Calculated properties

Si, Si vacancy paired with a Si vacancy, charge -1, spin 1/2, about Cs symmetry, nucleus: Si with 4 Si at 2.35 to 2.37 Å, 8.86 Å from the atom with the most spin, mean of 2 alike / DD-PBE0 on HSE06 geometries (remark: the ground state is unsure; may not be the lowest state of this charge; may be spin-contaminated; not the lowest state that a search found) / net spin on the atom (in its Voronoi cell): -0.025 electrons